Calculated properties

Compound, Space group, Case, Method, Remark, Ionization potential [eV]
bismuth telluride (Bi2Te3), -, "neutral Te vacancy (site 3 of 3) in a sheet, 30 atoms/cell", r2SCAN+D3(BJ), -, 4.95
AlGa2InS6(001) slab, C2/c, 9.3 Å thick film, LDA, -, 6.43
LaBiO2Te, I4mm, "(100) surface, 6.1 Å film", HSE06, -, 4.76
Cs2F4O2Os(010) slab, C2/m, 12.6 Å thick film, PBEsol, -, 4.73
S2SeZn3(110) slab, Cmc21, 11.3 Å thick film, HSE06, -, 6.66
Cd3Hg2S2Te3(010) slab, Cm, 4.4 Å thick film, MS1, -, 5.53
In2S3, R-3c, "(11-20) surface, 6.6 Å film", LDA, -, 6.30
InNiO3(11-20) slab, R3c, 7.8 Å thick film, r2SCAN, -, 6.36
BaFeH8Mg2(10-10) slab, P-3m1, 3.9 Å thick film, PBEsol, -, 3.66
AgHg2InS4(010) slab, Cm, 8.2 Å thick film, PBEsol, -, 5.56
InGa3Se4, -, sheet, PBEsol, doubtful, 5.93
Cd2SSe4Zn3(100) slab, C2, 18.2 Å thick film, HISS, -, 6.37
CuC4N2H4Cl2, -, two-dimensional structure, r2SCAN+rVV10, -, 5.86
MgPb2SSe2(100) slab, Imm2, 4.1 Å thick film, HSE06, -, 5.26
H2PdRb2(001) slab, I4/mmm, 19.0 Å thick film, LDA, -, 2.23
Ba2F6Ni, -, "(0001)-oriented slab, about 9 Å thick, orientation given in the ordered crystal's axes, with strontium in place of the outermost barium", HISS, -, 8.01
Br2Cl4Cs2Sn(100) slab, I4/mmm, 3.8 Å thick film, PBEsol, -, 6.75
BaSiTe3(100) slab, P-1, 16.9 Å thick film, PBEsol, -, 4.39
Al2BiSb(110) slab, I-42d, 17.7 Å thick film, r2SCAN+rVV10, -, 4.78
MgPb4S4Se, Imm2, "(100) surface, 8.1 Å film", r2SCAN, -, 4.70
ZrTe, -, "Se substituting for Te in a sheet, 1 in 18", HSE06, doubtful, 3.94
BiO6ScSr2(11-20) slab, R-3, 8.7 Å thick film, HSE06, -, 6.84
orthorhombic bismuth manganite(100) slab, -, 8.4 Å thick film, r2SCAN, -, 5.16
CuSn2GaO4, C2/m, "(100) surface, 16.9 Å film", r2SCAN+D3(BJ)-ATM, -, 4.55
Cd2Hg2S5Zn(010) slab, Cm, 6.1 Å thick film, HSE06, -, 6.32
pseudo-scheelite CsIO4(001) slab, -, 21.6 Å thick film, HSE06, -, 8.60
Mg2C3, C2/m, "(010) surface, 9.3 Å film", r2SCAN, -, 4.28
ClKORb2(100) slab, Cmcm, 4.1 Å thick film, r2SCAN+D4, -, 1.82
AgAlCd2Se4(100) slab, I-42m, 15.0 Å thick film, r2SCAN+D3(BJ)-ATM, -, 6.14
Ba2MgB2S6, C2/m, "(100) surface, 9.9 Å film", HSE06, -, 4.83
GaInP2(11-20) slab, R-3m, 6.0 Å thick film, WC, -, 4.66
Bi2MgNi2Zr(110) slab, I-42d, 4.4 Å thick film, r2SCAN+rVV10, -, 4.03